{"formula": "manganese aluminum silicide MnAl6Si2", "sg": "P-62m", "case": "(10-10) surface, t_film = 17.7 Å", "xc": "PBEsol", "work function [eV]": 3.85}
{"formula": "Ca3PdCu intermetallic", "sg": "P21/m", "case": "(010) surface, t_film = 6.3 Å", "xc": "r2SCAN", "average nearest-neighbor distance [Å]": 2.765, "film thickness (nucleus to nucleus) [Å]": 6.022, "separation of the closest pair of atoms [Å]": 2.381}
{"formula": "MnFe5Al6 intermetallic", "sg": "Cmmm", "xc": "SevenNet-0 (machine-learned potential)", "polycrystalline shear modulus in the Voigt-Reuss-Hill approximation [GPa]": 78.04, "VRH Young's modulus [GPa]": 201.8, "Hill-averaged Poisson ratio": 0.293, "polycrystalline longitudinal sound velocity [km s⁻¹]": 6.817, "polycrystalline transverse sound velocity [km s⁻¹]": 3.691, "θ_D^el [K]": 535.9}
{"formula": "In2Ga2Se5Te", "sg": "P1", "xc": "r2SCAN+rVV10", "calculated max. energy gap near E_F [eV]": 0.527, "calculated HOMO-LUMO gap [eV]": 0.527}
{"formula": "Ag2CdSiSSe3", "sg": "Cm", "case": "point defect Cu_Cd, site fraction 1/4", "xc": "r2SCAN", "lattice constant a [Å]": 7.982, "lattice parameter b [Å]": 8.102, "c [Å]": 7.177, "average of the 4 shortest interatomic distances from the doping site [Å]": 2.428, "lattice volume change on a per-atom basis [%]": -2.321}
{"formula": "potassium phosphide K2P3", "sg": "Fmmm", "case": "point defect As_P (8-fold site), with 8.33% arsenic", "xc": "sX-LDA", "remark": "doubtful", "calculated max. energy gap near E_F [eV]": 0.966}
{"formula": "La3YNi14 intermetallic", "sg": "R3m", "xc": "r2SCAN", "DOS near E_F (about ±0.4 eV) [states/eV per atom]": 0.820, "spin polarisation in the vicinity of the Fermi level [%]": -33.95, "maximum local spin moment [Bohr magnetons]": 0.447, "ΔE_mix vs. R-3m Y2Ni7 and R-3m La2Ni7 [meV/atom]": 6.760}
{"formula": "tantalum sulfide Ta3S4", "sg": "P63/m", "xc": "rMS-RPBEl", "DOS near E_F (about ±0.4 eV) [states/eV per atom]": 0.384}
{"formula": "Ge7Si7C2", "sg": "P1", "case": "Co substituting for Si (site 2 of 7), 1 in 14", "xc": "PBEsol", "ΔE_sub [eV]": 0.48}
{"formula": "Mg3ZnIn intermetallic", "sg": "C2/m", "case": "neutral point defect V_Mg (next to 1 In, 7 Mg and 5 Zn), vs. pure elements, 30 atoms/cell", "xc": "SCAN+rVV10", "remark": "doubtful: it includes the strain energy of another functional's geometry", "defect formation enthalpy ΔH_f [eV]": 0.80}
{"formula": "TaRuCu3Pt intermetallic", "sg": "R3m", "xc": "HSE03", "remark": "doubtful: it includes the strain energy of another functional's geometry", "ΔE_mix vs. F-43m TaRuCu4 and F-43m TaRuPt4 [meV/atom]": -36.52}
{"formula": "FePd2Cu intermetallic", "sg": "P4/mmm", "case": "(110) surface, t_film = 5.8 Å", "xc": "PBEsol", "DOS near E_F (about ±0.2 eV) [states/eV per atom]": 0.711, "maximum local spin moment [Bohr magnetons]": 3.230}
{"formula": "InGaP2", "sg": "R-3m", "case": "(11-20) surface, 8.0 Å film", "xc": "PBEsol", "CBM depth below vacuum [eV]": 4.12}
{"formula": "potassium sodium phosphide KNa2P", "sg": "Pmmn", "case": "(010) surface, t_film = 9.6 Å", "xc": "r2SCAN", "CBM depth below vacuum [eV]": 1.89}
{"formula": "PbO", "sg": "P4/nmm", "case": "Rh substituting for Pb, 1 in 16", "xc": "r2SCAN+rVV10", "remark": "doubtful: it includes the strain energy of another functional's geometry", "ΔE_sub [eV]": 2.55}
{"formula": "Ti4Ge2SnPb", "sg": "P2/m", "xc": "LDA+SOC", "DOS near E_F (about ±0.4 eV) [states/eV per atom]": 0.697}
{"formula": "Y2Pd2Ga3 intermetallic", "sg": "C2/m", "case": "neutral point defect V_Ga (6-fold site), 28-atom supercell", "xc": "r2SCAN", "mean radial displacement of the defect's first coordination shell (positive outward) [Å]": -0.043, "largest displacement magnitude among host-lattice atoms [Å]": 0.203}
{"formula": "Ba5Ag intermetallic", "sg": "P4/mmm", "case": "(101) surface, t_film = 8.1 Å", "xc": "r2SCAN", "surface energy [J/m²]": 0.41}
{"formula": "CsPO2H2", "sg": "Pnma", "case": "(010) surface, 9.9 Å film", "xc": "HSE06", "calculated band gap [eV]": 5.76}
{"formula": "Au2GeSb", "sg": "R-3m", "case": "(11-20) surface, 7.9 Å film", "xc": "PBEsol", "work function [eV]": 4.67}
{"formula": "MnCo4 intermetallic", "sg": "I4/m", "xc": "r2SCAN+SOC", "net magnetic moment μ [μB per atom]": 2.14}
{"formula": "LaAg8Zn4 intermetallic", "sg": "C2/m", "case": "neutral point defect Ag_i, 26-atom supercell", "xc": "r2SCAN", "largest displacement magnitude among host-lattice atoms [Å]": 2.299}
{"formula": "magnesium mercury zinc sulfide Mg2HgZnS4", "sg": "I-42m", "case": "(100) surface, t_film = 8.5 Å", "xc": "WC", "ionisation energy [eV]": 5.22}
{"formula": "Co6CuAu11In12 intermetallic", "sg": "P31m", "xc": "r2SCAN", "DOS near E_F (about ±0.4 eV) [states/eV per atom]": 0.427, "spin polarisation in the vicinity of the Fermi level [%]": -39.29, "maximum local spin moment [Bohr magnetons]": 1.827}
{"formula": "Mn6Fe6CoNi2", "sg": "Cm", "xc": "PBEsol", "remark": "doubtful", "V/N [Å^3/atom]": 10.2}
{"formula": "CaNi4Si6", "sg": "I-42m", "xc": "PBEsol", "heat of formation [eV atom⁻¹]": -0.46}
{"formula": "Fe6CoGe", "sg": "R-3m", "case": "Al substituting for Fe (next to 3 Co, 10 Fe and 1 Ge), 1 in 24", "xc": "WC", "DOS near E_F (about ±0.4 eV) [states/eV per atom]": 0.791, "spin polarisation in the vicinity of the Fermi level [%]": -23.61, "total magnetization of the cell [Bohr magnetons]": 58.17, "maximum local spin moment [Bohr magnetons]": 2.434}
{"formula": "L12 ZrAl3", "sg": "Pm-3m", "case": "(111) surface, 7.1 Å film", "measured": "ZrAl3 (phase not stated): work function = 3.31 eV (1400 K, approximate)", "xc": "LDA", "work function [eV]": 4.65}
{"formula": "calcium magnesium carbide CaMgC3", "sg": "Pmn21", "xc": "PBEsol", "hole eff. mass (directional harmonic avg.) [m_e]": 1.284, "polycrystalline shear modulus in the Voigt-Reuss-Hill approximation [GPa]": 27.29, "VRH Young's modulus [GPa]": 72.98, "ω_max(Γ) of the simulation cell [cm-1]": 1763, "Hill-averaged Poisson ratio": 0.337, "polycrystalline longitudinal sound velocity [km s⁻¹]": 6.917}
{"formula": "BaSrZnWO6", "sg": "F-43m", "case": "neutral point defect V_Ba, 40-atom supercell", "xc": "r2SCAN+rVV10", "total magnetization of the cell [Bohr magnetons]": 1.999, "maximum local spin moment [Bohr magnetons]": 0.112}
{"formula": "Sc3Ir6Al2Ga19", "sg": "P1", "case": "far pair", "xc": "r2SCAN-L", "DOS near E_F (about ±0.4 eV) [states/eV per atom]": 0.421}
{"formula": "ordered Hf0.5Zr0.5Zn2", "case": "slab cut parallel to the (100) plane, film thickness ca. 8 Å, Miller–Bravais indices {11-20} in the hexagonal parent, Cd substitution at the outermost Zn positions", "xc": "optB88-vdW", "calculated band gap [eV]": 0.00}